DFT results

* interstitial O in amorphous In-Ga-Zn-O with an In:Ga:Zn atomic ratio of 2:3:1, site of a peroxide dumbbell at defect charge 0, one O lying 1.89 Å from Ga and 2.37 Å from In, its partner 1.94 Å from Ga and 2.20 Å from In, Fermi level at EC, half of one O2 molecule as reference: HSE06 (relaxed in HSE06) (remark: a learned potential made the glass; not checked against measurements, and a related check on crystals missed; one site in one model) formation energy (charge 0) 1.02 eV, formation energy (charge -1) 0.54 eV, formation energy (charge -2) -0.76 eV
* self-trapped holes (a peroxide at charge +2) in amorphous In-Zn oxide (In:Zn = 1:3), on atoms within a few Å of an O site at the top of the valence band, originally bonded to Zn at 1.91 Å, Zn at 1.93 Å, Zn at 1.97 Å, Zn at 2.18 Å, Fermi level at the conduction band minimum, against the perfect film: HSE06 (relaxed in HSE06) (remark: a learned potential made the glass; not checked against measurements, and a related check on crystals missed; one site in one model) formation energy (charge +2) 2.33 eV, formation energy (charge +1) 1.35 eV
* one N atom replacing one O atom in amorphous In-Ga oxide (In:Ga atomic ratio 1:1), relative to half a molecule each of N2 and O2, electron chemical potential at the CBM, O site with original nearest neighbours Ga at 1.84, 1.84 Å and In at 2.18 Å: DD-PBE0 (remark: a learned potential made the glass; not checked against measurements, and a related check on crystals missed; one site in one model) formation energy (charge -1) 3.79 eV
* CH3C(C)CH2 on Si-terminated TaSi2(10-12): rev-vdW-DF2 (remark: this method missed its lab check; the surface itself rearranges) formation energy (against CH4(g) and H2(g)) 3.00 eV
* one N atom replacing one O atom in amorphous In-Ga oxide (In:Ga atomic ratio 1:5), site: O, original coordination: 3 Ga (1.84, 1.84, 1.92 Å), Fermi level: CBM, reference states: ½N2 and ½O2: DFT-r2SCAN (remark: a learned potential made the glass; not checked against measurements, and a related check on crystals missed; a single hole may be bound too weakly; one site in one model) formation energy (charge 0) 4.18 eV
* C2H5 adsorbed on Al-terminated γ-TiAl(110): RPBE//rev-vdW-DF2 (remark: the same calculation in rev-vdW-DF2 missed its lab check) formation energy (against CH4(g) and H2(g)) 1.73 eV
* substitutional F at the O site in amorphous InGaZnO4, O site with Zn–O = 1.97 Å and In–O = 2.06, 2.20, 2.21 Å before defect formation, EF = E_CBM, chemical potentials from ½F2 and ½O2: DFT-r2SCAN (remark: a learned potential made the glass; not checked against measurements; one site in one model) formation energy (charge +1) -0.66 eV
* SiCl2I on the mixed nickel/silicon-terminated NiSi (111) surface: RPBE//rev-vdW-DF2 (remark: the same calculation in rev-vdW-DF2 missed its lab check) formation energy (against HCl(g), SiH4(g), HI(g) and H2(g)) -2.44 eV
* AlH3Cl on the mixed aluminum/iridium-terminated IrAl (110) surface: r2SCAN+rVV10//rev-vdW-DF2 (remark: the same calculation in rev-vdW-DF2 missed its lab check; a bond is so stretched that an adsorbate may be little more than its pieces) formation energy (against Al(s), HCl(g) and H2(g)) -4.26 eV
* Cu(CF3C(O)CC(CF3)O)(vtms) adsorbed on Al-terminated θ-CuAl2(001), vtms: vinyltrimethylsilane, SiC5H12: r2SCAN+rVV10//rev-vdW-DF2 (remark: the same calculation in rev-vdW-DF2 missed its lab check) formation energy (against Cu(s), CH4(g), SiH4(g), H2O(g), HF(g) and H2(g)) 11.02 eV
* Rh(Me-amd)(CO) adsorbed on Si-terminated MnP-type RhSi(011) (axes b < a < c), Me-amd: N,N'-dimethylacetamidinate: r2SCAN+rVV10//rev-vdW-DF2 (remark: the same calculation in rev-vdW-DF2 missed its lab check) formation energy (against Rh(s), CH4(g), NH3(g), H2O(g) and H2(g)) 4.53 eV
* interstitial Cl in amorphous In-Ga-Zn oxide (In:Ga:Zn = 2:2:1), at a site where it rests at charge -1 as a chloride ion, with Cl bonded to Ga at 2.48 Å, In at 2.61 Å, In at 2.95 Å, Fermi level at the conduction band minimum, against ½Cl2: DFT-HSE06 (remark: a learned potential made the glass; not checked against measurements; one site in one model) formation energy (charge -1) -0.33 eV
* Ni(cyclo[CCHCHCHCH]) adsorbed on Al/Ni-terminated NiAl(110): r2SCAN+rVV10//rev-vdW-DF2 (remark: the same calculation in rev-vdW-DF2 missed its lab check) formation energy (against Ni(s), CH4(g) and H2(g)) 7.14 eV
* one added water molecule (whole or as two hydroxyls) in amorphous In-Ga-Zn oxide (In:Ga:Zn = 4:1:1), at a site beside a void where it rests at charge 0 as two hydroxyls, with O bonded to Ga at 2.04 Å, In at 2.34 Å, In at 2.38 Å, and O bonded to In at 2.21 Å, In at 2.24 Å, In at 2.28 Å, Fermi level at the conduction band minimum, against water vapour: DD-PBE0 (remark: a learned potential made the glass; not checked against measurements, and a related check on crystals missed; without dispersion; one site in one model) formation energy (charge 0) -0.99 eV
* surface-bound CHC(CH)CH on (10-11)-oriented hexagonal MoSi2 with silicon termination: rev-vdW-DF2 (remark: this method missed its lab check) formation energy (against CH4(g) and H2(g)) 3.93 eV
* CH3CH(CH3)NCHCNC(CH2)CH3 on the (111) surface of nickel: rev-vdW-DF2 (remark: this method missed its lab check) formation energy (against CH4(g), NH3(g) and H2(g)) 6.91 eV
* Ir(cyclo[C(CH2)CHCHCHCH])(chd) adsorbed on Ir(111), chd: 1,3-cyclohexadiene: rev-vdW-DF2 (remark: this method missed its lab check) formation energy (against Ir(s), CH4(g) and H2(g)) 10.07 eV
* interstitial O2 molecule in 2:1:1 amorphous In-Ga-Zn oxide (ratio In:Ga:Zn), site: beside a void, species at charge 0: triplet O2, metal bonds: none for one O and Zn at 2.49 Å for the other, Fermi level: CBM, reference: O2 gas: DFT-r2SCAN (remark: a learned potential made the glass; not checked against measurements, and a related check on crystals missed; without dispersion; one site in one model) formation energy (charge 0) 0.80 eV, formation energy (charge -1) 0.44 eV, formation energy (charge -2) 0.41 eV
* interstitial O in amorphous Ga-Zn oxide (Ga:Zn = 1:2), at a site where it rests at charge 0 as a peroxide ion, with O bonded to Zn at 1.97 Å, Ga at 2.21 Å, Zn at 2.24 Å, and O bonded to Zn at 1.93 Å, Zn at 2.00 Å, Fermi level at the conduction band minimum, against ½O2: DFT-r2SCAN (remark: a learned potential made the glass; not checked against measurements, and a related check on crystals missed; one site in one model; includes a lasting rearrangement of the glass) formation energy (charge -2) -1.06 eV
* O_i in a-In-Zn-O (In:Zn = 5:1), at a site where it rests at charge 0 as a peroxide ion, with O bonded to Zn at 1.98 Å, Zn at 2.05 Å, In at 2.22 Å, and O bonded to Zn at 2.01 Å, In at 2.42 Å, In at 2.44 Å, Fermi level at the conduction band minimum, against ½O2: HISS (remark: a learned potential made the glass; not checked against measurements, and a related check on crystals missed; one site in one model; includes a lasting rearrangement of the glass) formation energy (charge -2) -1.01 eV
* SiOH on the (321) surface of molybdenum: rev-vdW-DF2 (remark: this method missed its lab check) formation energy (against H2O(g), SiH4(g) and H2(g)) -2.64 eV
* Ir(Me-amd)(CO) adsorbed on Si-terminated IrSi(011) (axes b < a < c), Me-amd: N,N'-dimethylacetamidinate: rev-vdW-DF2 (remark: this method missed its lab check) formation energy (against Ir(s), CH4(g), NH3(g), H2O(g) and H2(g)) 3.97 eV
* Al(CH3CH(CH2)CH3)Br(ads) on Al3Ti(110) (Al-terminated): r2SCAN+rVV10//rev-vdW-DF2 (remark: the same calculation in rev-vdW-DF2 missed its lab check) formation energy (against Al(s), HBr(g), CH4(g) and H2(g)) 0.27 eV
* substitutional F at the O site in amorphous In2O3, O site initially coordinated by four In (2.12, 2.13, 2.26, 2.36 Å), Fermi level at the CBM, chemical potentials from ½F2 and ½O2: DFT-r2SCAN (remark: a learned potential made the glass; not checked against measurements; one site in one model) formation energy (charge +1) -1.53 eV
* an interstitial N2 molecule in amorphous In-Ga-Zn oxide (In:Ga:Zn = 10:1:1), at a site beside a void where it rests at charge 0 as an N2 molecule, with N bonded to no metal, and N bonded to Zn at 2.32 Å, Fermi level at the conduction band minimum, against N2 gas: DFT-r2SCAN (remark: a learned potential made the glass; not checked against measurements; without dispersion; one site in one model) formation energy (charge 0) 1.54 eV
* N_O in amorphous In-Ga-Zn-O (In:Ga:Zn = 5:1:6), O site originally coordinated by Ga (1.84 Å) and two In (2.06, 2.16 Å), EF at the CBM, referenced to ½N2 and ½O2: DFT-r2SCAN (remark: a learned potential made the glass; not checked against measurements, and a related check on crystals missed; one site in one model) formation energy (charge +1) 5.60 eV, formation energy (charge -1) 4.23 eV
* adsorbed Mo(NH2)(HI)I on β-phase Mo2N(001) with a mixed Mo–N termination: RPBE//rev-vdW-DF2 (remark: the same calculation in rev-vdW-DF2 missed its lab check; some starts fell apart, so it may be short-lived) formation energy (against Mo(s), HI(g), NH3(g) and H2(g)) -1.47 eV
* Si-terminated CoSi2(111) slab carrying adsorbed Co(CH3CH(CH3)NC(CH2)NCH(CH3)CH3): optB88-vdW//rev-vdW-DF2 (remark: the same calculation in rev-vdW-DF2 missed its lab check) formation energy (against Co(s), CH4(g), NH3(g) and H2(g)) 5.69 eV
* CH2C on the (111) surface of rhodium: RPBE//rev-vdW-DF2 (remark: the same calculation in rev-vdW-DF2 missed its lab check) formation energy (against CH4(g) and H2(g)) 2.34 eV
* SiH2OH on the (10-11) surface of ruthenium: optB88-vdW//rev-vdW-DF2 (remark: the same calculation in rev-vdW-DF2 missed its lab check; some starts fell apart, so it may be short-lived) formation energy (against H2O(g), SiH4(g) and H2(g)) -3.24 eV
* O atom adsorbed on the Cu(111) surface: RPBE//rev-vdW-DF2 (remark: the same calculation in rev-vdW-DF2 missed its lab check) formation energy (against H2O(g) and H2(g)) 1.10 eV
* one F atom replacing one O atom in amorphous Ga-Zn oxide (Ga:Zn atomic ratio 5:1), site: O, original coordination: 3 Ga (1.81, 1.87, 1.96 Å), Fermi level: CBM, reference states: ½F2 and ½O2: DFT-r2SCAN (remark: a learned potential made the glass; not checked against measurements; one site in one model; includes a lasting rearrangement of the glass) formation energy (charge -1) 0.19 eV